Calculated properties

When Bi16Al31CrSb16 [C2] is calculated with r²SCAN+rVV10, the magnetic moment is 0.00 Bohr magnetons per atom.
We ran r2SCAN meta-GGA on BaLi2Te2 [Pnma] and found that its magnetic moment is 0.00 Bohr magnetons per atom.